DFT results

| compound | space group | case | theory | remark | result |
|---|---|---|---|---|---|
| solution-phase equilibrium [Sn(C2H8NO)(OH)(H2O)3]²⁺ ⇌ [Sn(C2H7NO)(OH)(H2O)]⁺ + H⁺ + 2 H2O (solvent: water) | - | ligand, in any protonation state: ethanolamine | ωB97M-V/C-PCM//B3LYP-D4 with no outer waters and a literature proton hydration energy | the same calculation in ωB97M-V/SMD missed its lab check | acidity constant pK_a at 25 °C -3.5 |
| amorphous In-Ga-O with In:Ga = 1:5 | - | H atom (of a hydroxyl; nearest O at 0.964 and 2.39 Å; its O has Ga at 1.97 Å (which has 5 O), Ga at 2.10 Å (5 O), Ga at 2.23 Å (5 O)) at interstitial H (charge -1; as a hydroxyl; nearest metals Ga at 2.6 Å, Ga at 2.6 Å, Ga at 2.7 Å, Ga at 2.8 Å and Ga at 3.0 Å) | r²SCAN | such values missed their lab check, which had only other elements; a learned potential made the glass; metals trap two of the electrons, and in HSE06 such forms are almost never as stable as charge +1; includes a lasting rearrangement of the glass | C_Q(²H) 0.301 MHz; electric field gradient asymmetry parameter 0.03 |
| hexagonal rhenium (Re) | P63/mmc | N trapped at a vacancy, vacancies in thermal equilibrium, NH3 and H2 partial pressures of 1 bar each, neglecting compound formation | r2SCAN+rVV10 on rescaled r2SCAN geometries | not checked against measurements | base-10 logarithm of the solid solubility of nitrogen at 100 °C in atoms per matrix atom -40.2; base-10 logarithm of the solid solubility of nitrogen at 400 °C in atoms per matrix atom -21.4; base-10 logarithm of the solid solubility of nitrogen at 800 °C in atoms per matrix atom -12.5 |
| hydroxylated α-cristobalite SiO2(101) (single silanols, 4.9 OH/nm²) | - | Mn atom (in HMnO; bonded to O, and to 2 O of the surface) of the adsorbed product of the step O-Mn(EtCp)* + H2O → O-Mn(OH)* + EtCpH (earlier: Mn(EtCp)2 binds at O-H and loses EtCp as EtCpH), θ = 0.61 nm⁻² | r2SCAN ΔSCF on r2SCAN+rVV10 geometries | not checked against measurements; the product may have lower forms; less sure, as electrons probably drifted into a level that the hole pulls down; about the mean of a spin-split line; less sure for a transition metal in a compound | core-level Mn 2p3/2 binding-energy shift (relative to Mn bonded to 8 C in gaseous Mn(MeCp)(CO)3) 1.89 eV; final-state (screening) part of the Mn 2p3/2 shift (relative to Mn bonded to 8 C in gaseous Mn(MeCp)(CO)3) 1.89 eV |
| 1T-HfS2-monolayer-supported Mn4 cluster | - | most stable structure located, not reacted with the substrate | r2SCAN+rVV10 | this method missed its lab check; its magnetic state differs between methods | binding energy per atom relative to isolated adatoms (positive = bound) -0.20 eV; energy required to detach a single atom from the cluster onto the bare surface as an isolated adatom -0.02 eV; binding energy per atom relative to free atoms (positive = bound) 2.19 eV; splitting energy into 2-atom + 2-atom adsorbed clusters 0.38 eV |
| wurtzite aluminum nitride | - | Ca–Si complex (Ca(Al)–Si(Al)), ground-state structure at each charge state q | DD-r2SCAN | not checked against measurements | relaxation volume for q = +1, EF at the VBM 8.4 Å3; relaxation volume (charge state +1, electron reservoir at the CBM) 15.4 Å3; sensitivity of the defect formation energy to biaxial tensile strain in the (001) plane, charge state +1, electron chemical potential at the VBM -114 meV/%; strain derivative of the defect formation energy for uniaxial stress along [100] (tensile strain positive), charge state +1, EF at the VBM, minimum over defect orientations -66 meV/%; strain coefficient of the formation energy (tension positive) for uniaxial loading along [100] with free lateral relaxation, most positive over orientations, charge +1, Fermi level at EV -28 meV/% |
| In2O3 glass | - | reaction In-O + HBr → In-Br + H-O of one molecule with one In-O bond, at one 2.07 Å bond selected for low transition-state and product energies, attacked In coordinated by 5 O, leaving O by 3 In, In–O–In angles of 93° and 115° to the breaking bond | PBE0-D3(BJ) on r2SCAN+rVV10 geometries | a learned potential made the glass | computed HOMO–LUMO gap at Γ of the initial molecule-free cell 2.91 eV |
| bare m-HfO2(-111) surface | - | N atom (bonded to 2 C and Zr) of intact adsorbed ZrCp(NMe2)3, θ = 0.76 nm⁻² | PBEsol ΔSCF on r2SCAN+rVV10 geometries | not checked against measurements | ΔEB N 1s relative to ZrCp(NMe2)3 in the gas phase, N with 2 C and Zr neighbours, averaged over 3 atoms -0.29 eV |